{"formula": "dissociation step *CHCCCHCHC → *CCHCHC + *CHC on the (211) facet of Rh", "xc": "harmonic transition-state theory on r²SCAN+rVV10//rev-vdW-DF2", "remark": "the same calculation in rev-vdW-DF2 missed its lab check on barriers; the slab's lower magnetic state isn't used", "log10 of the forward rate constant in s⁻¹ (200 °C)": 2.8, "log10 of the forward rate constant in s⁻¹ (300 °C)": 4.7, "log10 of the forward rate constant in s⁻¹ (400 °C)": 6.0, "log10 of the backward rate constant in s⁻¹ (300 °C, per site at unit coverages)": -3.1}
{"formula": "Li2IrIn", "sg": "F-43m", "xc": "r2SCAN meta-GGA", "lattice constant a [Å]": 6.2637}
{"formula": "amorphous InGaZnO4 (cooled at 270 K/ps)", "case": "In atom (bonded to 6 O; 3.20 Å from the defect) at an O vacancy holding one H (charge +1; as H on metal; the missing O was bonded to 1 In and 2 Zn; nearest metals Zn at 1.8 Å, In at 2.2 Å, Zn at 2.3 Å, In at 2.8 Å and Ga at 3.1 Å)", "xc": "r2SCAN meta-GGA", "remark": "not checked against measurements; a learned potential made the glass; includes a lasting rearrangement of the glass; without the cell's charged background, about 0.2 eV higher per unit of positive charge; with the core hole its sign may differ", "initial-state In 1s binding-energy shift (relative to its element's mean in the defect-free film) [eV]": 0.40, "initial-state In 1s binding-energy shift (relative to the same atom without the defect) [eV]": 0.27}
{"formula": "product complex of the gas-phase ligand exchange Cu(acac)2 + AlH3 → CuH(acac) + AlH2(acac)", "case": "doublet; acac: acetylacetonate", "xc": "PBE0-D3(BJ)//ωB97X-D3(BJ)", "remark": "not checked against measurements", "enthalpy at 298 K relative to the separated reactants [kJ/mol]": -207.7}
{"formula": "alpha-quartz SiO2", "sg": "P3221, trigonal", "case": "defect pair of C substituting for Si and P substituting for Si (C_Si–P_Si), charge 0, spin 1/2, about C1 symmetry, nucleus: Si with 4 O at 1.61 to 1.62 Å, 2.89 Å from the atom with the most spin", "xc": "DD-PBE0 on HSE06 geometries", "remark": "this charge is never the stable one", "net spin on the atom (in its Voronoi cell) [electrons]": 0.011}
{"formula": "H2 adsorbed on Ru(0001) precovered with 2.9 tmm per nm²", "case": "1.02 nm² cell, tmm: trimethylenemethane", "xc": "rev-vdW-DF2", "remark": "a rough estimate, and no saddle", "energy to press the molecule through the layer, relative to the gas [eV]": 0.16}
{"formula": "amorphous HfO2 with 6.7 OH per nm²", "case": "reaction [C4H10O3Si]H* + HfCp(NMe2)3 → [C4H10O3Si]Hf(C5H5)(NMe2)2* + HNMe2 (HfCp(NMe2)3 = (cyclopentadienyl)tris(dimethylamido)hafnium) at a full inhibitor layer of butyltrihydroxysilane (bound by Si(nBu)(OH)3 + OH* → SiC4H11O3* + H2O; 4.2 per nm²), less one molecule per cell,, 1.19 nm² cell", "xc": "ωB97M-V//r²SCAN+rVV10", "remark": "not checked against measurements; an unconfirmed saddle; one patch of a glass that a learned potential made; the reference layer relaxed to a lower form", "transition-state energy (relative to the separated reactants) [eV]": -0.80, "activation barrier (from the adsorbed state) [eV]": 0.28}
{"formula": "Si(111), H-capped at every top Si atom, with I in place of 2.6 H per nm²", "case": "1.15 nm² cell", "xc": "r²SCAN+rVV10", "mean Bader charge before the modification (surface Si bonded to 1 I of the added atoms) [e]": 0.67, "mean Bader charge after the modification (surface Si bonded to 1 I of the added atoms) [e]": 0.31, "mean length of the intact back bonds to Si before the modification (surface Si bonded to 1 I of the added atoms) [Å]": 2.346, "mean length of the intact back bonds to Si after the modification (surface Si bonded to 1 I of the added atoms) [Å]": 2.345}
{"formula": "bixbyite In2O3", "sg": "Ia-3, cubic", "case": "P substituting for O (P_O), charge +5, P relaxed off the site, like an interstitial beside a vacancy", "xc": "r2SCAN meta-GGA", "displacement of P from the lattice site [Å]": 1.54}
{"formula": "first transition state in the aqueous cleavage of the Si-N bond of Si(NH2)3-N(SiH3)2 (a cluster model of silicon nitride) by water (helped by ethylenediamine)", "case": "3 further explicit waters, etchant at 1 mol/L, associative path; at this point: Si-O forms and H transfer", "xc": "ωB97M-V/SMD//B3LYP-D4", "Si-N Wiberg bond order (bond to the leaving group)": 0.66, "intrinsic atomic orbital charge on the central Si [e]": 1.69, "intrinsic atomic orbital charge on the leaving N [e]": -1.32, "Si-O Wiberg bond order (forming bond)": 0.41}
{"formula": "gas-phase protolysis Cu(acac)2 + HCOOH → Cu(HCOO)(acac) + Hacac", "case": "Hacac: acetylacetone (enol), acac: acetylacetonate", "xc": "PW6B95-D3(BJ)//ωB97X-D3(BJ)", "remark": "the same calculation in ωB97M-V missed its lab check on transition metals' reaction enthalpies", "reaction enthalpy at 298 K [kJ/mol]": 18.7}
{"formula": "porous OSG (SiCOH) network of composition Si27C18O45H54 with three Si atoms for every two methyl groups", "case": "reaction Si-CH3 + H2 → Si-H + CH4 of one molecule with one Si-CH3 bond, at one 1.83 Å bond picked for a low product, with the attacked Si bonded to 3 O and 1 C, and the leaving C to 3 H and 1 Si at angles of 110°, 110° and 111° to the bond", "xc": "PBE0-D3(BJ) on r²SCAN+rVV10 geometries", "remark": "the glass is a bond-switching model", "calculated gap of the cell at Γ (before the molecule comes) [eV]": 7.70, "calculated gap of the cell at Γ (with the molecule beside it, before it reacts) [eV]": 7.67, "calculated gap of the cell at Γ (at the transition state) [eV]": 6.01, "calculated gap of the cell at Γ (in the product) [eV]": 7.73}